With r2SCAN, we obtain for TbRh4B4 (P42/nmc) a wavelength of the reflectance dip of 510 nm and a reflectance at the dip minimum of 49 %.
With r2SCAN, we obtain for Ta2Co2Pd (P4/mbm) a wavelength of the reflectance dip of 510 nm and a reflectance at the dip minimum of 50 %.
With r²SCAN+U, we obtain for MnRh2IrO8 (Cmmm) a wavelength of the reflectance dip of 530 nm and a reflectance at the dip minimum of 27 %.
Calculations on Pd2AgCd3 (P4/mmm) with r2SCAN yield a wavelength of the reflectance dip of 420 nm and a reflectance at the dip minimum of 42 %.
Calculations on TiAuGa2 (P4/mmm) with r2SCAN yield a wavelength of the reflectance dip of 390 nm and a reflectance at the dip minimum of 43 %.
Calculations on TiRhAuZn (P4mm) with r2SCAN yield a wavelength of the reflectance dip of 510 nm and a reflectance at the dip minimum of 48 %.
With r2SCAN, we obtain for Sc3Ru4Al (Pmmm) a wavelength of the reflectance dip of 570 nm and a reflectance at the dip minimum of 32 %.
Calculations on Li2PdBr5 (Cmcm) with r²SCAN+rVV10 yield a wavelength of the reflectance dip of 390 nm and a reflectance at the dip minimum of 11 %.
Calculations on ZrPd5As (P4/mmm) with r2SCAN yield a wavelength of the reflectance dip of 400 nm and a reflectance at the dip minimum of 46 %.
Calculations on YCoAl4 (Pmma) with r2SCAN yield a wavelength of the reflectance dip of 520 nm and a reflectance at the dip minimum of 50 %.
With r2SCAN, we obtain for NaHgIn (P-6m2) a wavelength of the reflectance dip of 460 nm and a reflectance at the dip minimum of 57 %.
With r2SCAN, we obtain for SrPtZn6 (P4/mmm) a wavelength of the reflectance dip of 450 nm and a reflectance at the dip minimum of 62 %.
Calculations on Sc6IrAu5 (Cmmm) with r2SCAN yield a wavelength of the reflectance dip of 480 nm and a reflectance at the dip minimum of 23 %.
Calculations on Sr2Pd4SnAs3 (P-4m2) with r2SCAN yield a wavelength of the reflectance dip of 440 nm and a reflectance at the dip minimum of 21 %.
With r²SCAN+rVV10, we obtain for PdZrTe3 (P21/m) a wavelength of the reflectance dip of 680 nm and a reflectance at the dip minimum of 37 %.
With r2SCAN, we obtain for Sr2Ca6Ru (Fm-3m) a wavelength of the reflectance dip of 480 nm and a reflectance at the dip minimum of 56 %.